DFT results

SiH2(NMe2)2 adsorbed on bare Ru(0001), coverage 0.99 per nm², intact by r²SCAN+rVV10 (remark: at best metastable, as a reacted form is lower in r2SCAN+rVV10) -> E_def(surface) 0.02 eV, E_def(adsorbate) 0.15 eV, ΔE_int of the deformed adsorbate and slab -1.34 eV, nonlocal correlation contribution to the adsorption energy (dispersion) -0.68 eV
H₂O on the α-cristobalite SiO₂(101) facet with 4.9 Cl atoms per nm², coverage 0.61 per nm², intact by r²SCAN+rVV10 -> E_def(surface) 0.05 eV, E_def(adsorbate) 0.01 eV, ΔE_int of the deformed adsorbate and slab -0.35 eV, nonlocal correlation contribution to the adsorption energy (dispersion) -0.12 eV, adsorption-induced change in zero-point energy 0.05 eV, maximum harmonic frequency of the adsorbate 3886 cm⁻¹
EtI adsorbed on hydroxylated monoclinic HfO2(-111), with 2.3 terminal OH and 2.3 bridging OH per nm², coverage 0.76 per nm², intact by r²SCAN+rVV10 -> E_def(surface) 0.10 eV, E_def(adsorbate) 0.00 eV, ΔE_int of the deformed adsorbate and slab -0.95 eV, nonlocal correlation contribution to the adsorption energy (dispersion) -0.35 eV
BCl3 adsorbed on bare β-Ga2O3(010), coverage 0.73 per nm², intact by r²SCAN+rVV10 (remark: the surface is metastable, as it has a lower form; at best metastable, as a reacted form is lower in r2SCAN+rVV10) -> E_def(surface) 1.14 eV, E_def(adsorbate) 2.31 eV, ΔE_int of the deformed adsorbate and slab -5.92 eV, nonlocal correlation contribution to the adsorption energy (dispersion) -0.44 eV, adsorption-induced change in zero-point energy 0.03 eV, maximum harmonic frequency of the adsorbate 1105 cm⁻¹
C₂H₄ adsorbed on a freestanding MoS₂ monolayer with one S vacancy per 16 top-layer S sites, coverage 0.72 per nm², intact by r²SCAN+rVV10 -> E_def(surface) 0.00 eV, E_def(adsorbate) 0.00 eV, ΔE_int of the deformed adsorbate and slab -0.25 eV, nonlocal correlation contribution to the adsorption energy (dispersion) -0.17 eV, adsorption-induced change in zero-point energy 0.02 eV, maximum harmonic frequency of the adsorbate 3216 cm⁻¹
SiMe3(NMe2) adsorbed on bare monoclinic ZrO2(-111), coverage 0.75 per nm², intact by r²SCAN+rVV10 -> E_def(surface) 0.18 eV, E_def(adsorbate) 0.26 eV, ΔE_int of the deformed adsorbate and slab -1.78 eV, nonlocal correlation contribution to the adsorption energy (dispersion) -0.56 eV
Mn₂(CO)₁₀/hydroxylated α-Al₂O₃(0001), bridging OH density 15.3 nm⁻², coverage 0.73 per nm², intact by r²SCAN+rVV10 -> E_def(surface) 0.03 eV, E_def(adsorbate) 0.02 eV, ΔE_int of the deformed adsorbate and slab -0.67 eV, nonlocal correlation contribution to the adsorption energy (dispersion) -0.45 eV
SF₆ adsorption on clean P4_2/mnm TiO₂(110), coverage 0.87 per nm², intact by r²SCAN+rVV10 -> E_def(surface) 0.02 eV, E_def(adsorbate) 0.04 eV, ΔE_int of the deformed adsorbate and slab -0.55 eV, nonlocal correlation contribution to the adsorption energy (dispersion) -0.30 eV
W(CO)₆ adsorbed on a freestanding graphene sheet, coverage 0.77 per nm², intact by r²SCAN+rVV10 -> E_def(surface) 0.00 eV, E_def(adsorbate) 0.01 eV, ΔE_int of the deformed adsorbate and slab -0.42 eV, nonlocal correlation contribution to the adsorption energy (dispersion) -0.31 eV
EtNH2 adsorbed on Si0.5Ge0.5(100)-(2×1), with one H on each dimer atom, coverage 0.82 per nm², intact by r²SCAN+rVV10 (remark: one random arrangement of the alloy) -> E_def(surface) 0.01 eV, E_def(adsorbate) 0.01 eV, ΔE_int of the deformed adsorbate and slab -0.35 eV, nonlocal correlation contribution to the adsorption energy (dispersion) -0.21 eV
F₂ adsorbed on F-terminated Si(100)-(2×1) with one F per dimer atom, coverage 0.85 per nm², intact by r²SCAN+rVV10 (remark: at best metastable, as a reacted form is lower in r2SCAN+rVV10) -> E_def(surface) 0.00 eV, E_def(adsorbate) 0.01 eV, ΔE_int of the deformed adsorbate and slab -0.24 eV, nonlocal correlation contribution to the adsorption energy (dispersion) -0.12 eV, adsorption-induced change in zero-point energy 0.01 eV, maximum harmonic frequency of the adsorbate 839 cm⁻¹
W(110) with adsorbed Si₂Cl₆ and no other surface species or termination layer, coverage 0.88 per nm², intact by r²SCAN+rVV10 (remark: at best metastable, as a reacted form is lower in r2SCAN+rVV10) -> E_def(surface) 0.11 eV, E_def(adsorbate) 0.12 eV, ΔE_int of the deformed adsorbate and slab -1.10 eV, nonlocal correlation contribution to the adsorption energy (dispersion) -0.83 eV
MeOH adsorbed on Ir(111), with a quarter layer of O in fcc hollows (2×2), coverage 0.98 per nm², intact by r²SCAN+rVV10 -> E_def(surface) 0.07 eV, E_def(adsorbate) 0.03 eV, ΔE_int of the deformed adsorbate and slab -1.17 eV, nonlocal correlation contribution to the adsorption energy (dispersion) -0.29 eV, adsorption-induced change in zero-point energy 0.07 eV, maximum harmonic frequency of the adsorbate 3630 cm⁻¹
Si(OEt)4 adsorbed on amorphous InGaZnO4 with 6.9 OH per nm², coverage 0.86 per nm², intact by r²SCAN+rVV10 (remark: partly dissociated, with a bond stretched by over 18%; one small patch, and a learned potential made the glass; the surface is metastable, as it has a lower form; a bond of the surface opens) -> E_def(surface) 1.99 eV, E_def(adsorbate) 3.88 eV, ΔE_int of the deformed adsorbate and slab -7.57 eV, nonlocal correlation contribution to the adsorption energy (dispersion) -0.81 eV
O₂ on the unpassivated (10-10) face of wurtzite ZnO, coverage 0.75 per nm², intact by r²SCAN+rVV10 -> E_def(surface) 0.01 eV, E_def(adsorbate) 0.00 eV, ΔE_int of the deformed adsorbate and slab -0.27 eV, nonlocal correlation contribution to the adsorption energy (dispersion) -0.11 eV, adsorption-induced change in zero-point energy 0.02 eV, maximum harmonic frequency of the adsorbate 1587 cm⁻¹
Mo(110) with adsorbed N₂O and no other surface species or termination layer, coverage 0.89 per nm², intact by r²SCAN+rVV10 (remark: a lower site may have been missed; at best metastable, as a reacted form is lower in r2SCAN+rVV10) -> E_def(surface) 0.35 eV, E_def(adsorbate) 5.30 eV, ΔE_int of the deformed adsorbate and slab -8.53 eV, nonlocal correlation contribution to the adsorption energy (dispersion) -0.29 eV, adsorption-induced change in zero-point energy -0.05 eV, maximum harmonic frequency of the adsorbate 948 cm⁻¹